compound	space group	system	functional	net spin moment [μB per atom]
orthorhombic CoCu₅Pd₃	No. 44	at p = 5 GPa	DFT (LDA)	0.23